triply Si-backbonded Si dangling-bond defect with additional S close to where HfO$_{2}$ meets the (001) face of silicon, interface 1 (HfO$_{2}$ on the upper Si(001) face), 0.6 Å into the Si | HSE06 (remark: one site in one model; a nearby site is lower; a lower state of another sort isn't counted; the site was built around H, so may be tight; a lower structure may be missing; the passivant also bonds to other atoms; the defect moves or rebonds away from this site; not checked against measurements) | E$_{bind}$ (isolated S atom reference, E$_{F}$ = E$_{VBM}$(Si), > 0 if bound): 3.84 eV
(V_O + S) near the interface of β-Ga$_{2}$O$_{3}$($\bar{2}$01) with overlying amorphous Al$_{2}$O$_{3}$, d$_{int}$ = 1.1 Å (in a-Al$_{2}$O$_{3}$, from interface #1) | r2SCAN (remark: one site in one model; not checked against measurements) | dissociation energy for release of a free S atom, defect charge q = +1 in both initial and final states: 3.74 eV | dissociation energy for release of a free S atom, defect charge q = 0 in both initial and final states: 5.35 eV | binding energy (positive if bound) relative to a free S atom (Fermi level at the CBM of β-Ga2O3): 5.35 eV
SiO$_{2}$ on Si$_{0.75}$Ge$_{0.25}$(001) coherently strained to Si, Si dangling bond (backed by two Si and one Ge, a centre of the Pb family) with added S near the interface, 0.9 angstroms inside the Si$_{0.75}$Ge$_{0.25}$ from interface 1 | r2SCAN (remark: one site in one model; the site was built around H, so may be tight; a lower structure may be missing; the passivant also bonds to other atoms; the defect moves or rebonds away from this site; not checked against measurements) | dissociation energy for release of a free S atom, defect charge q = +1 in both initial and final states: 3.67 eV
a Si dangling bond (backed by two Si and one O) with added S near the interface of HfO2/SiO2 on Si(001), 0.6 Å into the Si from interface 1, the upper (001) face of Si against SiO2 | r2SCAN (remark: one site in one model; the site was built around H, so may be tight; a lower structure may be missing; not checked against measurements) | dissociation energy for release of a free S atom, defect charge q = -1 in both initial and final states: 4.57 eV | energy gained on binding a free sulfur atom when the Fermi level lies at silicon mid-gap: 3.88 eV | binding energy relative to an isolated S atom with the Fermi level at the Si conduction band minimum (positive = bound): 4.26 eV